DFT results

When a C atom (in C4F5; bonded to 2 C, and to Si of the surface) of reacted hexafluorobutadiene (split into C4F5 (on Si) and F (on Si)) on Si(100)-(2×1), with one OH and one H on each dimer, and every OH on the same side of the row (coverage 0.85 per nm²) is calculated with r2SCAN ΔSCF on r2SCAN+rVV10 geometries (remark: its lab check passed, but had no case like this; other products may be lower), the C 1s binding energy (referenced to the vacuum level of the adsorbate-free surface, calibrated to one measured line) is 289.39 eV.
We ran RPA@PBEsol//r2SCAN+rVV10 on trimethylsiloxy-functionalized α-cristobalite SiO<sub>2</sub>(101) (2.4 OSiMe3 and 2.4 OH per nm²) with adsorbed SiH<sub>4</sub> (intact molecule, surface coverage 0.61 nm^-2) (remark: not checked against measurements; one of several forms of this termination) and found that its adsorbate binding energy E<sub>b</sub> (more negative = stronger binding) is -0.17 eV.
We ran GGA-PBEsol on Sb on Fe's site in bcc Fe [Im-3m] (remark: the same calculation in RPBE missed its lab check) and found that its elastic dipole P, with P<sub>ij</sub> = P δ<sub>ij</sub> (positive for expansion of the host) is 12.6 eV.
We ran HSE on a V<sub>Si</sub>-B<sub>Si</sub> pair in zinc blende Si<sub>0.5</sub>Ge<sub>0.5</sub> [#216] (an ordered alloy, charge 0, spin 1/2, about Cs symmetry, nucleus: Si with 4 Ge at 2.40 to 2.41 Å, 6.11 Å from the atom with the most spin, mean of 2 alike) (remark: the isotropic part lacks core polarization) and found that its ²⁹Si Fermi contact term is -11.0 MHz and its b(²⁹Si) (A∥ = a + 2b) is -2.37 MHz.
When thermal ALD of Ru on Ru(0001) from Ru(acac)2(CO)2, then B2H6 (doses: 10 Pa for 2 s then 100 Pa for 10 s, with 5 s purges, acac: acetylacetonate) is calculated with a mean-field microkinetic model on optB88-vdW//rev-vdW-DF2 (worse than guessing on published processes) (remark: this model missed its lab check; the model has no sink for the precursor's carbon, so any that stays limits growth; no growth of Ru, with solid B favoured; that may be false, as this functional puts deposition too far uphill), the net growth per cycle of ruthenium at a deposition temperature of 200 °C is 0.00 atoms/nm², the net growth per cycle of ruthenium at a deposition temperature of 300 °C is 0.00 atoms/nm² and the net growth per cycle of ruthenium at a deposition temperature of 400 °C is 0.00 atoms/nm².
When an O atom (bonded to 1 In and 2 Ga; 2.82 Å from the defect) at an O vacancy holding one H (charge +1; as H on metal; the missing O was bonded to 1 In and 3 Ga; nearest metals Ga at 2.1 Å, Ga at 2.1 Å, In at 2.2 Å, Ga at 2.4 Å and Ga at 3.2 Å) in amorphous indium-gallium oxide (1:2 In:Ga) is calculated with r²SCAN (remark: not checked against measurements; a learned potential made the glass; without the cell's charged background, about 0.2 eV higher per unit of positive charge; with the core hole its sign may differ), the O 1s binding energy shift without final-state effects, relative to the O average in the defect-free film is 0.48 eV and the change in the atom's initial-state O 1s binding energy on introducing the defect is 0.01 eV.
When polar orthorhombic (Pca21) Hf0.5Zr0.5O2 with Ti on 6.25% of the cation sites (stress-free, one quasi-random Hf15Zr15Ti2O64 cell, uniform polarization reversal with the polar and spacer layers swapping roles) is calculated with GGA-PBEsol (remark: the same calculation in r2SCAN+rVV10 missed its lab check; another path to the same state is lower; real films switch at far lower fields), the intrinsic coercive field from max. dE/dP along the path, forward switching is 13.3 MV/cm and the intrinsic coercive field from max. dE/dP along the path, backward switching is 13.6 MV/cm.
When a pair of neutral B and Mn atoms in vacuum (lowest state found, E(AB) − E(A) − E(B)) is calculated with scalar-relativistic LDA (remark: not checked against measurements), the interaction energy ΔE<sub>int</sub> at 0.8 Å is 47.91 eV, the interaction energy ΔE<sub>int</sub> at 0.9 Å is 26.55 eV, the interaction energy ΔE<sub>int</sub> at 1 Å is 13.78 eV, the interaction energy ΔE<sub>int</sub> at 1.1 Å is 6.436 eV, the interaction energy ΔE<sub>int</sub> at 1.2 Å is 2.103 eV and the interaction energy ΔE<sub>int</sub> at 1.3 Å is -0.458 eV.
When Os on Si's site in 4H-SiC [P63mc] (in its lowest form at each charge) is calculated with HSE (remark: not checked against measurements), the shift of the defect formation energy on -1.5% hydrostatic volume change, q = +1, Fermi level pinned at the valence band maximum is 122 meV, the shift of the defect formation energy on +1.5% hydrostatic volume change, q = +1, Fermi level pinned at the valence band maximum is -117 meV, the change in defect formation energy at -2% biaxial strain in the (001) plane for charge state +1, with the Fermi level at the VBM is 400 meV, the change in defect formation energy at +2% biaxial strain in the (001) plane for charge state +1, with the Fermi level at the VBM is -224 meV, the formation enthalpy change of the defect in charge state +1 with uniaxial loading along [100] to -1% strain, preferred orientation, Fermi energy at the valence-band edge is 119 meV and the formation enthalpy change of the defect in charge state +1 with uniaxial loading along [100] to +1% strain, preferred orientation, Fermi energy at the valence-band edge is -34 meV.
When aqueous [CrF4]²⁻ (square planar, quintet) is calculated with ωB97M-V/SMD//B3LYP-D4 with no outer waters, the WBI_min(Cr–F) is 0.33 and the max. WBI(Cr–F) is 0.34.
When the etch step *OH + *OH → *O + H2O(g) (H2O forming from OH and a neighbouring OH; once the site has reacted with 2 HCl) on pristine amorphous HfO<sub>2</sub> surface (1.19 nm² supercell) is calculated with r2SCAN+rVV10 (remark: not checked against measurements; one patch of a glass that a learned potential made; other bonds change too; the initial surface may have a lower form), the ΔE<sub>r</sub> to the separated products at the best site found is 1.32 eV.
When O-vacancy defect near the interface of an amorphous HfO<sub>2</sub> film on amorphous In<sub>2</sub>O<sub>3</sub> (a-In<sub>2</sub>O<sub>3</sub> side of interface 1, d = 2.4 Å) is calculated with TASK (remark: one site in one model; shallow levels aren't counted; a lower structure may be missing), the lowest-formation-energy charge state across the whole amorphous In<sub>2</sub>O<sub>3</sub> band gap is 2 e.
We ran r2SCAN+rVV10//rev-vdW-DF2 on NH<sub>3</sub>-covered Al-terminated Al<sub>3</sub>Ti(110) (supercell area of 1.4 nm²) (remark: not checked against measurements) and found that its E<sub>ads</sub> per adsorbate at 0.7 nm⁻² (average, negative = bound) is -0.92 eV, its E<sub>ads</sub> per adsorbate at 2.9 nm⁻² (average, negative = bound) is -0.75 eV and its E<sub>ads</sub> per adsorbate at 4.3 nm⁻² (average, negative = bound) is -0.65 eV.
When a Se atom (bonded to 3 W at 2.49 to 2.54 Å; 3.1 Å from the defect's centre; 1.7 Å into the monolayer WSe2 from the interface) at a Se vacancy (charge 0; 1.6 Å into the monolayer WSe2 from the interface) in a stack of amorphous HfO2 on monolayer WSe2 is calculated with r2SCAN ΔSCF on HSE06+D3(BJ) geometries (remark: atoms' shifts narrowly missed their lab check; one small model of the interface), the core-level Se 3d binding-energy shift (relative to the mean line inside the monolayer WSe2 without the defect) is -0.03 eV.
We ran scalar-relativistic LDA on a pair of neutral Si and Sb atoms in vacuum (head-on approach along the lowest potential curve found, at the stated c.m. energy) (remark: not checked against measurements) and found that its turning-point distance for a collision energy of 1 eV is 1.752 Å, its turning-point distance for a collision energy of 3 eV is 1.687 Å, its turning-point distance for a collision energy of 10 eV is 1.537 Å, its turning-point distance for a collision energy of 30 eV is 1.317 Å, its turning-point distance for a collision energy of 100 eV is 1.029 Å and its turning-point distance for a collision energy of 300 eV is 0.793 Å.
We ran ωB97M-V/SMD//B3LYP-D4 on the wet-etch step in which H<sub>3</sub>PO<sub>4</sub> and H<sub>3</sub>O⁺ in water jointly break the Si-O bond of the SiO<sub>2</sub> cluster model Si(OSiH<sub>3</sub>)<sub>3</sub>-OH (1 M pre-complexed etchant, +3 explicit H2O, associative route) (remark: this method missed its lab check) and found that its electronic energy of the entrance-channel complex relative to the separated-reactant asymptote is -37.6 kJ mol⁻¹, its relative electronic energy of TS1 (Si–O formation and H transfer, separated reactants set to zero) is -6.0 kJ mol⁻¹, its ΔE<sub>elec</sub> of the intermediate (adduct) vs. separated reactants is -24.0 kJ mol⁻¹, its electronic energy of the second saddle point (Si-O breaking) relative to the separated-reactant asymptote is -11.6 kJ mol⁻¹ and its relative electronic energy of the product complex (separated reactants set to zero) is -53.8 kJ mol⁻¹.